{"compound": "CsInBr3", "space_group": "P-3m1", "method": "HSE06", "computed E_g^dir [eV]": 2.72}
{"compound": "orthorhombic H7Mg2Mn", "space_group": "Cmcm", "method": "HSE06", "computed E_g [eV]": 3.84}
{"compound": "orthorhombic AsCoTi", "space_group": "Pnma", "method": "r2SCAN", "mass per unit volume [g/cm³]": 7.57, "E_coh per atom [eV/atom]": 4.86, "DOS at E_F [per eV per atom]": 0.189}
{"compound": "trigonal BiNOTh2", "space_group": "P3m1", "method": "r²SCANh", "mass per unit volume [g/cm³]": 10.60, "decomposition energy ΔE_d (compound minus competing phases) [meV/atom]": 184}
{"compound": "orthorhombic GaMnO5Sr2", "space_group": "Ima2", "method": "r²SCAN+rVV10", "E_form [eV/atom]": -2.68}
{"compound": "rhombohedral ScTe2Tl", "space_group": "R-3m", "method": "HSE06", "computed E_g^dir [eV]": 1.18}
{"compound": "NbBr4", "space_group": "C2/m", "method": "r2SCAN", "mass per unit volume [g/cm³]": 4.43, "decomposition energy ΔE_d (compound minus competing phases) [meV/atom]": -11, "E_coh per atom [eV/atom]": 3.42, "observed": "NbBr4 (phase not stated): density 4.72 g/cm³"}
{"compound": "monoclinic cupric chromite (CuCr2O4)", "space_group": "P2_1/c", "method": "PBE+U", "computed E_g^dir [eV]": 0.92}